r²SCAN+U gives FeTaO4 (P2/c, monoclinic) (T/K = 600) a cutoff frequency for 50% of the phonon heat transport in 100 nm grains of 89 cm-1 and a cutoff frequency for 90% of the phonon heat transport in 100 nm grains of 341 cm-1. r²SCAN+U gives Ni2MnTi3(PO4)6 (R3, rhombohedral) (T/K = 600) a cutoff frequency for 50% of the phonon heat transport in 100 nm grains of 61 cm-1 and a cutoff frequency for 90% of the phonon heat transport in 100 nm grains of 241 cm-1. r²SCAN+U predicts that NiF3 (R-3) (at 300 K) has a cutoff frequency for 50% of the phonon heat transport in 100 nm grains of 87 cm-1 and a cutoff frequency for 90% of the phonon heat transport in 100 nm grains of 163 cm-1. r2SCAN predicts that Y2BeO4 (Pnma, orthorhombic) (T/K = 300) has a cutoff frequency for 50% of the phonon heat transport in 100 nm grains of 101 cm-1 and a cutoff frequency for 90% of the phonon heat transport in 100 nm grains of 312 cm-1. r2SCAN gives MgS2 (Pa-3) (at 300 K) a cutoff frequency for 50% of the phonon heat transport in 100 nm grains of 119 cm-1 and a cutoff frequency for 90% of the phonon heat transport in 100 nm grains of 224 cm-1. r2SCAN gives La4CuO7 (C2/m) (at 600 K) a cutoff frequency for 50% of the phonon heat transport in 100 nm grains of 64 cm-1 and a cutoff frequency for 90% of the phonon heat transport in 100 nm grains of 287 cm-1. r2SCAN predicts that xenotime-type DyAsO4 (T/K = 600) has a cutoff frequency for 50% of the phonon heat transport in 100 nm grains of 76 cm-1 and a cutoff frequency for 90% of the phonon heat transport in 100 nm grains of 256 cm-1. r²SCAN+rVV10 gives BaCa4Te5 (C2/m, monoclinic) (T/K = 300) a cutoff frequency for 50% of the phonon heat transport in 100 nm grains of 53 cm-1 and a cutoff frequency for 90% of the phonon heat transport in 100 nm grains of 93 cm-1.